| compound | symmetry | case | method | remark | result |
|---|---|---|---|---|---|
| cubic BAs | - | nickel interstitial migration, path: the lowest for long-range travel, charge 0 | DFT (PBEsol) | not checked against measurements | E_mig 1.04 eV; pressure derivative of the migration barrier, dE_m/dP 0.7 Å^3; strain derivative of the migration barrier for biaxial strain in the (001) plane (tensile positive) -9 meV/%; lower limit over orientations of the slope of hopping barrier versus tensile strain, uniaxial loading along [110] -5 meV/%; maximum strain derivative of the migration barrier over orientations, uniaxial stress along [110] (tensile strain positive) -5 meV/% |
| Nb4N3 | I4/mmm | Ge migration by the vacancy mechanism, on Nb's site, paired with a vacancy of Nb | RPBE on r²SCAN geometries | not checked against measurements | solute–vacancy binding energy (positive = attractive) 0.32 eV |
| bare AlN(10-10) | - | ordered monolayer of the thiol C6H6S (R-SH → RS* + H*, R = phenyl, H* on a surface anion), 3.24 molecules per nm², 1 per cell | rev-vdW-DF2 | not checked against measurements | reaction energy per molecule relative to the uncoated surface and gas-phase molecules (negative = favorable) -3.35 eV; areal reaction energy ΔE/A (uncoated surface and gas as reference, ΔE < 0 favorable) -10.8 eV/nm² |
| 6-cation-layer (100) free-standing slab of ZnO in the body-centred tetragonal (P42/mnm) phase | - | planes indexed in a 5.5 × 5.5 × 3.3 Å lattice, (2×1) surface mesh, loading of 2 HF/36 Å² on each face | r²SCAN+rVV10 | not checked against measurements; sensitive to the arrangement of H; the k-mesh can miss a band edge | depth of the bulk conduction band minimum below the mean vacuum level of the two faces 5.94 eV |
| gas-phase ion-pair formation e⁻ + CoCp(PMe3) → CoCp⁻ + PMe3⁺ + e⁻ | - | - | PBE0-D3(BJ)//ωB97X-D3(BJ) | not checked against measurements; a structure keeps a stray imaginary mode | thermochemical threshold at 0 K 8.79 eV |
| Ru(chd) adsorbed on Ru(10-15) precovered with 13.3 O per nm² | - | 1.35 nm² cell, chd: 1,3-cyclohexadiene | rev-vdW-DF2 | this method missed its lab check on clean surfaces; the layer rearranges into a higher form than its reference, and a lower one may exist; the search may have missed a lower arrangement of the layer; it binds differently on the clean surface | weakening of adsorption relative to the clean surface (positive if weaker) 1.57 eV |
| diffusion of Be along the Rh(111)–α-Al₂O₃(0001) coincidence boundary, Al₂O₃ being Al-terminated | - | 3:1 coincidence cell, rotation angle 30°, Al₂O₃ strained by -2.2% and -2.2% | r2SCAN meta-GGA | this method missed its lab check; an idealized interface; the cell's two interfaces act on each other across the thin layer | segregation energy referenced to the solute's lowest-energy site in bulk Rh (negative values favor segregation) -1.73 eV |
| unfunctionalized (0001) face of hexagonal La₂O₃ | - | O atom (in CHO2; bonded to C, and to La of the surface; accepting an H bond from O) of reacted HCOOH (split into CHO2 (on La) and H (on O)), adsorption density 0.83 nm⁻² | r²SCAN ΔSCF on r²SCAN+rVV10 geometries | not checked against measurements; other products may be lower; a little less sure, as it converged slowly | O 1s binding energy minus that of O bonded to C in gaseous HCOOH -2.48 eV; electronic relaxation part of the oxygen 1s XPS shift, referenced to O attached to C in HCOOH vapour -1.93 eV |
| amorphous gallium zinc oxide with an atomic Ga:Zn ratio of 1:5 | - | O atom (bonded to 4 Zn; 2.80 Å from the defect) at an O vacancy (charge +2; the missing O was bonded to 1 Ga and 2 Zn; nearest metals Zn at 1.8 Å, Zn at 1.8 Å, Ga at 2.9 Å, Zn at 3.1 Å and Zn at 3.5 Å) | LAK on r²SCAN geometries | such values missed their lab check; a learned potential made the glass | ¹⁷O QCC (C_Q) -2.23 MHz |
| clean monoclinic ZrO₂(-111) surface | - | recoil ejection of O from the surface, O recoil of 13.18 eV, one trajectory, polar 25° from the outward normal, azimuth random among open directions, O outermost with 2 bonds to surface Zr atoms, 1.33 nm² cell, 0 K | r²SCAN molecular dynamics | - | peak restoring force on O 5.52 eV/Å; outward z-displacement of O at max. force 1.04 angstrom; emission angle with respect to the normal at the moment the oxygen escapes the surface 60 degrees; parallel kinetic energy E∥ of O on clearing the surface 2.48 eV; kinetic energy of the substrate when O clears the surface 0.61 eV; maximum atomic displacement in the slab as the O atom clears the surface 0.41 angstrom |
| SiO2 on Si0.75Ge0.25(110) strained to Si | - | Si dangling bond (backed by three Si, a centre of the Pb family) near the interface, 0.7 Å into the Si0.75Ge0.25 from interface 2, total charge 0, reaction: Si-H + HF → Si-F + H2 | HSE06 hybrid DFT | one path at one site in one model; an end point may not be fully relaxed; the products have a lower arrangement; not checked against measurements | energy of the transition state relative to the final state 1.30 eV |
| cubic BN (F-43m) doped with C on 3.12% of the N sites (2.7×10²¹ cm⁻³) | - | regular array of uncharged dopant atoms, r2SCAN-optimized cell of the undoped host, site point group -43m, spin-orbit effects omitted | TASK on r²SCAN geometries | the same calculation in HSE06 missed its lab check; another form is close in energy, and other methods may prefer it | calculated change in the gap between the host-like VBM and CBM on doping -0.264 eV |